## TiRuIrAl [P4mm]
GGA-PBE results
remark: without LO-TO splitting
highest optical phonon frequency at Γ: 401 cm⁻¹

## AgCu [P4/mmm, no. 123], under uniaxial strain of +1.5% in the [001] direction
LDA results
cell volume per atom: 13.6 Å³/atom